At the rev-vdW-DF2 level, HCl on Ir(111) precovered with 0.25 ML O in fcc sites, (2×2) cell (non-dissociative adsorption, θ = 0.98 nm⁻²) (remark: not checked against measurements; at best metastable, as a reacted form is lower in r2SCAN+rVV10) shows a ΔE_ads (negative means binding) of -0.50 eV.
According to RPBE//rev-vdW-DF2, atomic C adsorbed on Si-terminated IrSi(011) (axes b < a < c) (1.57 nm² surface supercell) (remark: not checked against measurements; the surface itself rearranges) has an E_f per adsorbate at 5.1 nm⁻² (average, referenced to CH₄(g) and H₂(g)) of 3.13 eV.
According to RPBE, cubic nickel monoaluminide (NiAl) [Pm3̄m] (uniaxial strain ε_zz, z ⊥ (100), ε_xx = ε_yy = ε_xy = 0) has a Cauchy stress at 18% tensile strain of 19.5 GPa.
At the scalar-relativistic MP2 level, the germanium–strontium neutral-atom pair in isolation (spin treatment: unrestricted, state: lowest found) (remark: unlike r2SCAN's) shows a 2M_S at R = 0.7 Å of 0.00.
At the HSE06-D3(BJ)//r2SCAN+rVV10 level, the etch step HF(g) → F (on 1 Ga) + H (on 1 O) (HF splitting its H-F bond, starting over Ga and O) on unpassivated β-Ga₂O₃ (010) surface (1.37 nm² supercell) (remark: the surface is metastable, as it has a lower form) shows a calculated electronic gap of the starting thin slab model, counting surface states of 3.05 eV, an E_HOMO (slab, before reaction, vs. vacuum) of -7.21 eV, a LUMO level of the slab before the etch step (E_vac = 0) of -4.16 eV and a calculated band gap of the thin slab with adsorbed products, including surface states of 3.09 eV.
According to rev-vdW-DF2, parallel-stacked bilayer InSe switched from AbbA BccB to AbbA CaaC by interlayer sliding (under 4 GPa of vertical compressive stress, atomic planes lettered upward, capitals mark anions) (remark: not checked against measurements; sensitive to the choice of valence shells) has an interlayer sliding barrier of 67.46 meV per unit cell, an area-normalized sliding barrier of 4.785 meV/Å^2 and a maximum lateral force per unit area during interlayer sliding of 1030 MPa.
According to r2SCAN-D4/SMD//B3LYP-D4, the reaction of H₂SO₄ with In(OH)₂(H₂O)–AsH₂ (model compound for InAs) that cleaves the In–As linkage in aqueous solution (3 additional explicit water molecules, 1 M preassociated etchant, incoming ligand binds to the metal first) (remark: this method missed its lab check; a structure keeps a stray imaginary mode; includes the metal's uptake of water; the metal may hold too few waters) has a free energy of the In–O bond-forming transition state TS1 relative to the isolated reactants at 25 °C of -55.2 kJ/mol.
According to HSE06, silicon-site platinum in α-quartz silica [P3₂21] (total spin moment of 2 μB in the 0 charge state and 1 μB in the -1 charge state) (remark: such energies were too low in their lab check) has a vertical emission energy for radiative capture of an electron by the defect in charge state 0 of 3.45 eV, a vertical photoionisation energy for electron release from charge state -1 of 5.48 eV, a vertical emission energy for radiative hole capture at charge state -1 of 2.35 eV and a vertical photoionization energy for hole emission from charge state 0 of 4.38 eV.
According to r2SCAN+rVV10 on r2SCAN geometries, brittle cleavage along a (0001) sheet of Mg solutes occupying Ru lattice sites in hexagonal ruthenium (Ru) [P6₃/mmc] (3.95 Mg atoms/nm² (1 per 4 primitive surface cells), charge-neutral supercell, cleaved between atomic layers 2.13 Å apart) (remark: not checked against measurements) has an ideal work of separation to form two relaxed surfaces of 5.50 J/m².
According to ωB97M-V/SMD//B3LYP-D4, the aqueous cleavage of the Si-O bond of Si(OH)2-O in the ring Si(OH)2O(SiH2O)4 (a cluster model of SiO2) by water (helped by H3PO4) (3 further explicit waters, etchant at 1 mol/L, associative path) (remark: this method missed its lab check; in ωB97M-V/SMD it lies below a neighboring minimum, so is no barrier from that side) has a ΔG of TS2 vs. separated reactants (H transfer, 25 °C) of 86.1 kJ/mol.
At the r2SCAN level, an In atom (bonded to 5 O; 3.87 Å from the defect) at interstitial H (charge -1; as H on metal; nearest metals Zn at 1.7 Å, In at 1.9 Å, Zn at 2.9 Å, In at 2.9 Å and In at 3.4 Å) in low-density amorphous structure of InGaZnO₄ at 5.53 grams per cubic centimetre (remark: not checked against measurements; a learned potential made the glass; usually not the lowest form at this charge; without the cell's charged background, about 0.2 eV higher per unit of positive charge; with the core hole its sign may differ) shows an initial-state chemical shift of the In 1s binding energy from its mean in the defect-free film of -0.24 eV and a change in the atom's initial-state In 1s binding energy on introducing the defect of -0.32 eV.
At the LDA level, wurtzite Al0.75Sc0.25N with Ga on 16.7% of the cation sites (stress-free, one quasi-random Al28Sc12Ga8N48 cell) shows a static dielectric constant perpendicular to c at fixed strain of 9.68 and an ε_zz (static, z ∥ c) at constant strain of 12.48.